DFT results

1. tetragonal Hg$_4$CdSe$_5$(100) surface (space group I$\bar{4}$m2), thickness t = 8.9 Å: PBE electron affinity 4.8 eV
2. Cs2SnF6 (space group P-3m1), (11-20) surface, 9.4 Å film: PBEsol calculated E$_{gap}$ 5.2 eV
3. trigonal Al$_{10}$MoW (space group P312), $\mathrm{v_{Al}}^{0}$ (site 5 of 5), supercell of 36 atoms: PBEsol (remark: doubtful: the average over energy may be far from the value at the Fermi level itself, and can even change the other way) near-Fermi-level density of states (DOS, window half-width ≈ 0.4 eV) 0.276 states/eV per atom
4. monoclinic Sb$_4$Se$_3$Te$_3$ (space group Pm), $\mathrm{Se_{Sb}}^{0}$ (next to 4 Se and 2 Te), supercell of 40 atoms: PBE (remark: doubtful) net spin magnetization integrated over the cell 0.333 Bohr magnetons, largest atomic spin magnetic moment 0.059 Bohr magnetons
5. CuPt-ordered GaInAs$_2$(11$\bar{2}$0) surface, thickness t = 4.2 Å: PBEsol calculated E$_{gap}$ 1.5 eV; vs observed: Ga0.5In0.5As (alloy, F-43m): band gap 0.72 eV (polycrystal, 300 K, direct, n = 5e16 to 2.5e18 cm-3, photoconductivity)
6. Pt3Zn3Ge2 (space group Pm), Mg substituting for Zn (next to 5 Pt and 1 Zn), 16.7% Mg: PBEsol near-Fermi-level density of states (DOS, window half-width ≈ 0.4 eV) 0.319 states/eV per atom
7. monoclinic GeSi$_2$N$_4$(010) surface (space group P2$_1$/m), thickness t = 4.4 Å: PBE+D3 electron affinity 5.2 eV
8. monoclinic WTaS$_4$ (space group Pm), 2D sheet, 2L: LDA workfunction 6.2 eV
9. orthorhombic NiCoSrBaO$_5$ (space group Pmmm): WC near-Fermi-level density of states (DOS, window half-width ≈ 0.4 eV) 0.693 states/eV per atom, degree of spin polarisation around E$_F$ -76.81 %, largest atomic spin magnetic moment 2.318 Bohr magnetons
10. trigonal Ca$_2$NCl (space group P$\bar{3}$m1): HSE06@PBE calculated E$_{gap}$ 3.4 eV
11. TiO2(B) (space group C2/m): LDA (remark: doubtful: it includes the strain energy of another functional's geometry) formation enthalpy -3.4 eV atom⁻¹; vs observed: TiO2 (phase not stated): formation enthalpy -938.7 kJ/mol (298 K)
12. monoclinic SnIn$_6$(110) surface (space group C2/m), thickness t = 9.7 Å: PBEsol near-Fermi-level density of states (DOS, window half-width ≈ 0.2 eV) 0.417 states/eV per atom
13. Ni$_2$Mn, (110) surface slab, ≈8-Å-thick layer: PBEsol workfunction 4.5 eV
14. IrSi, (100) film, about 8 Å thick, with C for the outermost Si: r2SCAN workfunction 5.3 eV
15. rhombohedral RuBiO$_3$ (space group R3c): MACE-MPA-0 (machine-learned potential) formation enthalpy -1.1 eV atom⁻¹
16. orthorhombic FeS$_2$, $\mathrm{H_{i}}^{0}$, supercell of 24 atoms: LDA (remark: doubtful: the moment doesn't fit the electron count, so bands are partly filled on this k-mesh) net spin magnetization integrated over the cell 0.875 Bohr magnetons, largest atomic spin magnetic moment 0.361 Bohr magnetons
17. orthorhombic CrTi$_2$N$_3$ (space group Immm): PBE cell volume per atom 9 Å^3/atom
18. BaZrPI (space group R3m), (11-20) surface, 6.1 Å film: PBE near-Fermi-level density of states (DOS, window half-width ≈ 0.2 eV) 0.682 states/eV per atom
19. orthorhombic AlIn$_2$P$_3$ (space group Imm2): PBEsol cell volume per atom 24 Å^3/atom
20. triclinic AlInCu$_2$O$_4$ (space group P$\bar{1}$), $\mathrm{Hg_{Al}}$, site fraction 1/4: PET-OMat-S (machine-learned potential) substitution energy E$_{sub}$ 6.4 eV
21. CuGaPCl (space group R3m), (11-20) surface, 5.8 Å film: SevenNet-l3i5+D3(BJ) (machine-learned potential) surface formation energy 0.6 J m-2
22. Co (space group Fm-3m), (111) surface, 12.2 Å film: LDA magnetic moment 1.6 Bohr magnetons per atom
23. tetragonal GaIn$_2$AlP$_4$ (space group P$\bar{4}$2m): PBEsol+D3(BJ) formation enthalpy -0.3 eV atom⁻¹
24. monoclinic MoSeS (space group C2/m): PBE+D3(BJ) formation enthalpy -0.9 eV atom⁻¹
25. PbSnO2 (space group Imma), sheet, 2 layers: rev-vdW-DF2 calculated E$_{gap}$ 1.5 eV
26. InSc2N3 (space group Amm2), Sn substituting for In (site 1 of 2), 1 in 4: MACE-MPA-0 (machine-learned potential) substitution energy E$_{sub}$ 0.2 eV
27. rock salt PbSe(001) surface, thickness t = 12.3 Å: HSE06 electron affinity 3.3 eV; vs observed: PbSe (Fm-3m): electron affinity 4.2 eV
28. NiAg2Cu3 (space group C2/m), (100) surface, 15.9 Å film: PBEsol workfunction 4.5 eV
29. zinc blende AlP(110) surface, thickness t = 7.7 Å: r2SCAN surface formation energy 1.0 J m-2
30. orthorhombic ZnCd$_3$S$_4$ (space group Pmm2): PBEsol cell volume per atom 23 Å^3/atom
31. monoclinic SnTiS$_2$Se$_2$ (space group C2/m): r2SCAN (remark: doubtful: it includes the strain energy of another functional's geometry) formation enthalpy -0.8 eV atom⁻¹
32. orthorhombic NiCo$_3$Si$_8$ (space group Cmmm), $\mathrm{H_{i}}^{0}$, relative to the pure elements, supercell of 24 atoms: RPBE (remark: doubtful: it includes the strain energy of another functional's geometry) energy of formation 1.2 eV